DFT results

Co8Ge (cobalt germanide) in R-3 was studied in r2SCAN meta-GGA, where its shear modulus equals 85 GPa and its Young's modulus equals 222 GPa. Within r2SCAN meta-GGA, Ti2MoTe4 (titanium molybdenum telluride) in C2/m is found to have a shear modulus of 38 GPa and a Young's modulus of 93 GPa. Within r2SCAN meta-GGA, LuReN3 (lutetium rhenium nitride) in Pnma is found to have a shear modulus of 142.6 GPa and a Young's modulus of 365 GPa. Within r2SCAN meta-GGA, Re9Os9B2 (rhenium osmium boride) in P-6m2 is found to have a shear modulus of 243 GPa and a Young's modulus of 607 GPa. Lu2Co15Ru2 in Cm was studied in r2SCAN meta-GGA, where its shear modulus equals 71 GPa and its Young's modulus equals 188 GPa. Within r2SCAN+rVV10, Fr2KSb in P4/nmm is found to have a shear modulus of 8 GPa and a Young's modulus of 20 GPa. potassium pentafluorotellurate(IV) (KTeF5) in Pbcm was studied in r2SCAN+rVV10, where its shear modulus equals 11 GPa and its Young's modulus equals 28 GPa. Ca3Mn4Bi4Te (calcium manganese bismuth telluride) in R-3m was studied in r2SCAN+rVV10, where its shear modulus equals 24 GPa and its Young's modulus equals 61 GPa. Within r2SCAN meta-GGA, Nb6Mn6ZnGaSi4 in P3 is found to have a shear modulus of 99 GPa and a Young's modulus of 244 GPa. Within r2SCAN meta-GGA, the Ti-Cr-Ga compound Ti4CrGa3 in I4/mcm is found to have a shear modulus of 77 GPa and a Young's modulus of 191 GPa. Within r2SCAN meta-GGA, B44C3 in P1 is found to have a shear modulus of 189 GPa and a Young's modulus of 442 GPa. Within r2SCAN meta-GGA, Ba8Sc2Cr4Hf5Ge2V2O20 in P4/mmm is found to have a shear modulus of 75 GPa and a Young's modulus of 187 GPa. Within r2SCAN meta-GGA, ZnSc2S4 in Imma is found to have a shear modulus of 37 GPa and a Young's modulus of 92 GPa. Within r2SCAN meta-GGA, Si2B11P in Cmc2_1 is found to have a shear modulus of 125 GPa and a Young's modulus of 297 GPa. Sb2B3N3TeBr in P321 was studied in r2SCAN+rVV10, where its shear modulus equals 30 GPa and its Young's modulus equals 75 GPa. Mn4SiTe2 in I4/mmm was studied in r2SCAN+rVV10, where its shear modulus equals 21 GPa and its Young's modulus equals 50 GPa. Within r2SCAN meta-GGA, MnPd4B (manganese palladium boride) in Cmmm is found to have a shear modulus of 46 GPa and a Young's modulus of 126 GPa. the Ru-Ir compound RuIr3 in Pm-3m was studied in r2SCAN meta-GGA, where its shear modulus equals 246 GPa and its Young's modulus equals 604 GPa. Mg2FeGaMo2O8 in Imm2 was studied in r2SCAN+U, where its shear modulus equals 75 GPa and its Young's modulus equals 197 GPa. Within r2SCAN meta-GGA, the V-Pd-Ga compound VPd6Ga in P4/mmm is found to have a shear modulus of 63 GPa and a Young's modulus of 169 GPa. Ti4Fe2AlC5 (titanium iron aluminum carbide) in P6_3/mmc was studied in r2SCAN meta-GGA, where its shear modulus equals 138 GPa and its Young's modulus equals 340 GPa. molybdenum monophosphide (MoP) in P-6m2 was studied in r2SCAN meta-GGA, where its shear modulus equals 146 GPa and its Young's modulus equals 362 GPa. LiCo3C in Pm-3m was studied in r2SCAN meta-GGA, where its shear modulus equals 88 GPa and its Young's modulus equals 222 GPa. MnOs2O6 (manganese osmium oxide) in P4_2/mnm was studied in r2SCAN+U, where its shear modulus equals 87 GPa and its Young's modulus equals 227 GPa.